Simulation summary

Formula & Space group & Method & Remark & ΔE_f [eV/atom] \\
\hline
ordered Ta1.5Nb0.5C & P2/m & SCAN & doubtful: it includes the strain energy of another functional's geometry & -0.62 \\